- gallium(III) antimonide: PBE+D3 average volume per atom 29.6 Å^3/atom